Simulation summary

At the LDA level, Ba2Bi2O2Te3 in C2/m (remark: doubtful: it includes the strain energy of another functional's geometry) shows an energy of formation of -1.51 eV per atom. According to SevenNet-0+D3(BJ) (machine-learned potential), trigonal HfLaSbO6 in P312, trigonal has a bulk modulus of 131 GPa. At the PBEsol+DMFT level, cubic AlTi3C in Pm-3m, cubic shows a largest lasting moment of a d shell in the paramagnet of 0.133 μB, a largest instantaneous moment of a d shell of 1.602 μB and a mass enhancement of the quasiparticles of 1.186. According to rev-vdW-DF2, Nb3Te2 in I4/mmm has a theoretical band gap of 0.00 eV. According to MEAM (force field), PdAl2 in Fm-3m (+2.4% biaxial strain in the (001) plane) (remark: without LO-TO splitting) has a top optical phonon of 351 cm⁻¹. At the PBEsol level, Ga2AlBi3 in Pmm2 (remark: without LO-TO splitting) shows a top optical phonon of 284 cm⁻¹. At the r²SCAN level, NbW in Amm2 shows a resistivity at 300 K of 6.3 μΩ cm. According to PBEsol, Sr2NiCuP2 in P-6m2 has a resistivity at 300 K of 20.1 μΩ cm. According to MACE-MPA-0 (machine-learned potential), hexagonal Cd3N2 in P63/mmc, hexagonal has a volume of 16.8 Å³ per atom. At the LDA (VWN) level, orthorhombic AlAu2 in Cmc21, orthorhombic shows a density of states within about 0.2 eV of the Fermi level of 0.275 states/eV per atom. According to r²SCAN, rhombohedral Sn3WHf2 in R-3m, rhombohedral has a density of states within about 0.2 eV of the Fermi level of 0.872 states/eV per atom. At the PBEsol level, orthorhombic MgGeAsP in I212121, orthorhombic shows an energy of formation of -0.26 eV per atom.